sanmartinite (ZnWO4) was studied in vdW-DF-cx, where its elastic stiffness c33 equals 285 GPa, its elastic stiffness c44 equals 68.3 GPa and its elastic stiffness c66 equals 30.1 GPa.